1. SrPdTe [I41md]: GGA-PBEsol elastic constant C44 18.33 GPa, Poisson's ratio (Hill average) 0.338, longitudinal speed of sound in a polycrystal 3.735 km/s, transverse speed of sound in a polycrystal 1.849 km/s, elastic Debye temperature 207.6 K
2. Ta3W2Ti [P3m1]: EAM (force field) elastic constant C44 72.80 GPa, Poisson's ratio (Hill average) 0.316, longitudinal speed of sound in a polycrystal 4.489 km/s, transverse speed of sound in a polycrystal 2.330 km/s, elastic Debye temperature 300.9 K
3. Ti4GaSnN2 [P-6m2]: MACE-MPA-0 (machine-learned potential) elastic constant C44 98.16 GPa, Poisson's ratio (Hill average) 0.229, longitudinal speed of sound in a polycrystal 6.617 km/s, transverse speed of sound in a polycrystal 3.921 km/s, elastic Debye temperature 540.0 K
4. Na3Ag3Sb2 [R-3m]: GGA-PBEsol elastic constant C44 11.72 GPa, Poisson's ratio (Hill average) 0.297, longitudinal speed of sound in a polycrystal 3.029 km/s, transverse speed of sound in a polycrystal 1.627 km/s, elastic Debye temperature 185.1 K
5. TaW2MoP4 [P3m1]: PET-OMAD-S (machine-learned potential) elastic constant C44 184.4 GPa, Poisson's ratio (Hill average) 0.276, longitudinal speed of sound in a polycrystal 5.888 km/s, transverse speed of sound in a polycrystal 3.276 km/s, elastic Debye temperature 445.7 K
6. LuCoIn5 [P4/mmm]: MACE-MPA-0 (machine-learned potential) elastic constant C44 30.03 GPa, Poisson's ratio (Hill average) 0.301, longitudinal speed of sound in a polycrystal 3.629 km/s, transverse speed of sound in a polycrystal 1.936 km/s, elastic Debye temperature 228.7 K
7. Lu2PdAg [P4/mmm]: PET-OMat-S (machine-learned potential) elastic constant C44 37.35 GPa, Poisson's ratio (Hill average) 0.321, longitudinal speed of sound in a polycrystal 3.378 km/s, transverse speed of sound in a polycrystal 1.734 km/s, elastic Debye temperature 208.0 K
8. LiTaOsPb [F-43m]: WC elastic constant C44 81.76 GPa, Poisson's ratio (Hill average) 0.337, longitudinal speed of sound in a polycrystal 4.145 km/s, transverse speed of sound in a polycrystal 2.058 km/s, elastic Debye temperature 271.1 K